Crystal, Space group, System, Method, Remark, Result
LaScO3, "P21/m, #11", -, PW91, doubtful, orientationally averaged effective hole mass (harmonic average) 2.391 m0
ScGaAlN3, "P3m1, #156", -, DFT (LDA), -, orientationally averaged effective hole mass (harmonic average) 0.680 m0
NaBiS2, I41/amd, +3% biaxial strain in the (001) plane, DFT-PBEsol, -, orientationally averaged effective hole mass (harmonic average) 0.196 m0; strain energy 18.75 meV per atom; ⟨σ∥⟩ (tension positive) 4.042 GPa
hexagonal InGaO3, "P63/mmc, #194", -, DFT (LDA), -, orientationally averaged effective hole mass (harmonic average) 1.568 m0
ordered Ge1.5Si1.5N4, "C2, #5", -2% biaxial strain in the (100) plane, DFT-PBEsol, doubtful, orientationally averaged effective hole mass (harmonic average) 1.317 m0; strain energy 7.684 meV per atom
ordered Ta0.75Nb0.25N, "C2, #5", +3.38% shear strain between [010] and [100], rev-vdW-DF2, -, orientationally averaged effective hole mass (harmonic average) 0.177 m0
TlBiBr4, "Cmmm, #65", -, revPBE, -, orientationally averaged effective hole mass (harmonic average) 0.515 m0
MgSnO2, P4mm, at 6 GPa, PBEsol+D3, -, orientationally averaged effective hole mass (harmonic average) 0.467 m0